monoclinic CoTi₂Ge₂ in C2/m; r2SCAN; Ti-3d N(EF) per eV per Ti atom 1.00; Co-3d N(EF) per eV per Co atom 0.93; Ge-4s N(EF) per eV per Ge atom 0.010; Ge-4p N(EF) per eV per Ge atom 0.13
rhombohedral Ni₂YCe₂Si₂ in R3̄m; r2SCAN; Ce-5d N(EF) per eV per Ce atom 0.32; Ce-4f N(EF) per eV per Ce atom 1.46; Y-4d N(EF) per eV per Y atom 0.47; Ni-3d N(EF) per eV per Ni atom 0.24; Si-3p N(EF) per eV per Si atom 0.15
Tb3Au3Ga8 in Immm; r2SCAN; Tb-5d N(EF) per eV per Tb atom 0.47; Au-5d N(EF) per eV per Au atom 0.084; Ga-4s N(EF) per eV per Ga atom 0.041; Ga-4p N(EF) per eV per Ga atom 0.11
tetragonal AlPt₆Mo in P4/mmm; r2SCAN; Mo-4d N(EF) per eV per Mo atom 1.06; Pt-5d N(EF) per eV per Pt atom 0.46; Al-3p N(EF) per eV per Al atom 0.19
orthorhombic ZnNi₂Ba in Pmma; r2SCAN; Ba-5d N(EF) per eV per Ba atom 0.49; Ni-3d N(EF) per eV per Ni atom 0.74; Zn-3d N(EF) per eV per Zn atom 0.005
tetragonal Ni₂CaSi₂ in I4/mmm; r2SCAN; Ca-3d N(EF) per eV per Ca atom 0.35; Ni-3d N(EF) per eV per Ni atom 0.63; Si-3p N(EF) per eV per Si atom 0.39
orthorhombic Bi₃In₁₃ in Amm2; r2SCAN; In-5s N(EF) per eV per In atom 0.11; In-5p N(EF) per eV per In atom 0.24; Bi-6s N(EF) per eV per Bi atom 0.037; Bi-6p N(EF) per eV per Bi atom 0.46
rhombohedral Ho in R3̄m; r2SCAN; Ho-5d N(EF) per eV per Ho atom 0.66
orthorhombic Sn₈PdY₄ in Pmm2; r2SCAN; Y-4d N(EF) per eV per Y atom 0.44; Pd-4d N(EF) per eV per Pd atom 0.17; Sn-5s N(EF) per eV per Sn atom 0.033; Sn-5p N(EF) per eV per Sn atom 0.25
hexagonal Cu₉Mg₂Pr in P6₃/mmc; r2SCAN; Pr-5d N(EF) per eV per Pr atom 0.98; Cu-3d N(EF) per eV per Cu atom 0.10
tetragonal Au₂CuMn in I4/mmm; r2SCAN; Mn-3d N(EF) per eV per Mn atom 0.30; Cu-3d N(EF) per eV per Cu atom 0.069; Au-5d N(EF) per eV per Au atom 0.073
ScZn2Si in P4/mmm; r2SCAN; Sc-3d N(EF) per eV per Sc atom 0.53; Zn-3d N(EF) per eV per Zn atom 0.007; Si-3p N(EF) per eV per Si atom 0.14
orthorhombic HfLa₃As₄ in Cmmm; r2SCAN+rVV10; La-5d N(EF) per eV per La atom 0.32; La-4f N(EF) per eV per La atom 0.061; Hf-5d N(EF) per eV per Hf atom 0.48; As-4s N(EF) per eV per As atom 0.002; As-4p N(EF) per eV per As atom 0.082
tetragonal PtNiSc₂ in P4/mmm; r2SCAN; Sc-3d N(EF) per eV per Sc atom 0.51; Ni-3d N(EF) per eV per Ni atom 0.54; Pt-5d N(EF) per eV per Pt atom 0.21
rhombohedral PtLa₈As₃Te₄ in R3̄m; r2SCAN+rVV10; Te-5p N(EF) per eV per Te atom 0.050
rhombohedral IrAc₂Br in R3̄m; r2SCAN+rVV10; Ac-6d N(EF) per eV per Ac atom 0.31; Ac-5f N(EF) per eV per Ac atom 0.049; Ir-5d N(EF) per eV per Ir atom 0.045; Br-4p N(EF) per eV per Br atom 0.016
TaPt3Al2 in P4/mmm; r2SCAN; Ta-5d N(EF) per eV per Ta atom 0.94; Pt-5d N(EF) per eV per Pt atom 0.49; Al-3p N(EF) per eV per Al atom 0.25
rhombohedral InTi₂N in R3̄m; r2SCAN; Ti-3d N(EF) per eV per Ti atom 1.04; In-5s N(EF) per eV per In atom 0.018; In-5p N(EF) per eV per In atom 0.13; N-2p N(EF) per eV per N atom 0.038
orthorhombic Al₁₃Mg₃ in Amm2; r2SCAN; Al-3p N(EF) per eV per Al atom 0.25
rhombohedral Al₄AuLaSi₂ in R3̄m; r2SCAN; La-5d N(EF) per eV per La atom 0.56; La-4f N(EF) per eV per La atom 0.062; Au-5d N(EF) per eV per Au atom 0.028; Al-3p N(EF) per eV per Al atom 0.13; Si-3p N(EF) per eV per Si atom 0.15
orthorhombic Mo₆W₃VNb₂ in Immm; r2SCAN; Nb-4d N(EF) per eV per Nb atom 0.33; V-3d N(EF) per eV per V atom 0.52; W-5d N(EF) per eV per W atom 0.29; Mo-4d N(EF) per eV per Mo atom 0.36
orthorhombic Zn₆Co₆Hf in Immm; r2SCAN; Hf-5d N(EF) per eV per Hf atom 0.95; Co-3d N(EF) per eV per Co atom 0.43; Zn-3d N(EF) per eV per Zn atom 0.009
orthorhombic Cu₂Ca₃Ge₃ in Cmcm; r2SCAN; Ca-3d N(EF) per eV per Ca atom 0.27; Cu-3d N(EF) per eV per Cu atom 0.14; Ge-4s N(EF) per eV per Ge atom 0.018; Ge-4p N(EF) per eV per Ge atom 0.53
Mg4In5Al in P4/mmm; r2SCAN; In-5s N(EF) per eV per In atom 0.10; In-5p N(EF) per eV per In atom 0.41; Al-3p N(EF) per eV per Al atom 0.26